Simulation summary

According to r2SCAN meta-GGA, ZrPt5 in Cmmm has an imaginary part of the dielectric constant due to interband transitions at 3 eV of 19 and an imaginary part of the dielectric constant due to interband transitions at 5 eV of 9.7.
According to r2SCAN meta-GGA, the Y-Ni-Ga compound YNi2Ga3 in P6/mmm, no. 191 has a wavelength of the reflectance dip of 470 nm and a reflectance at the dip minimum of 45 %.
According to r2SCAN shifted to the HSE06 gap, Sr2P2TeO9 in P-1, no. 2 has a long-wavelength refractive index of 1.76, a high-frequency relative permittivity of 3.09, a n at 589 nm of 1.78, a birefringence Δn at long wavelengths of 0.081, an optical birefringence at 589 nm of 0.091 and an Abbe no. of 46.
According to r2SCAN meta-GGA, the tantalum chromium silicide TaCrSi in Pnma, no. 62 has a magnitude of the Cr quadrupole coupling constant of 8.79 MHz, a position of the highest-frequency peak in the chromium NQR spectrum of 4.45 MHz, an EFG V_zz (Si) of -0.71 ×10²¹ V/m² and an EFG asymmetry (Si) of 0.92.